DFT results

[GGA-PBE] Mg₃Hg₂ZnS₆ in P3m1, no. 156: hole mass (harmonic mean over directions) = 0.477 m_e, shear modulus (Hill average) = 18.58 GPa, Young's modulus (Hill average) = 50.08 GPa, elastic constant C11 = 79.69 GPa, elastic constant C12 = 43.85 GPa